compound & case & functional & remark & initial-state Si 2p binding-energy shift from the perfect crystal (one atom 4.2 Å from the defect's centre) [eV] & initial-state Si 2p binding-energy shift from the perfect crystal (mean over 2 atoms 4.4 Å from the defect's centre) [eV] & initial-state Si 2p binding-energy shift from the perfect crystal (one atom 4.5 Å from the defect's centre) [eV] & initial-state Si 2p binding-energy shift from the perfect crystal (mean over 2 atoms 4.9 Å from the defect's centre, the lower in value of 2 sorts there) [eV] & initial-state Si 2p binding-energy shift from the perfect crystal (mean over 2 atoms 4.9 Å from the defect's centre, the higher in value of 2 sorts there) [eV] & initial-state Si 2p binding-energy shift from the perfect crystal (one atom 5.6 Å from the defect's centre) [eV] \\
\hline
Si & Se$_{Si}$–N$_{i}$ center, net charge +1 e & r2SCAN & such values missed their lab check; one k-point can split like atoms by about 0.3 eV; the frozen core may make Si's shifts 10 to 20% too large & 0.98 & 0.39 & 0.15 & -0.07 & 0.37 & 0.18 \\